Calculations on the (101) surface plane of TaP₄ [P4/mmm, tetragonal] (d_slab = 5.4 Å) with AM05 yield a density of states within about 0.2 eV of the Fermi level of 0.447 states/eV per atom.

With r2SCAN meta-GGA, we obtain for Ga₂InAlSbAs₃ [Pm, monoclinic] a volume of 25.6 Å³ per atom.